{"formula": "polar orthorhombic ZrO2 (space group 29) with a cation-site Sn fraction of 6.25%", "case": "clamped to the polar phase's (001) plane at -2% biaxial strain, in its own lowest orientation, one quasi-random Zr30Sn2O64 cell", "xc": "r2SCAN+rVV10", "CN_eff(Sn)": 6.3, "mean bond length of tin atoms [Å]": 2.108, "CN_eff(Zr)": 6.7, "mean bond length of zirconium atoms [Å]": 2.145, "CN_eff(O)": 3.4, "mean bond length of oxygen atoms [Å]": 2.141}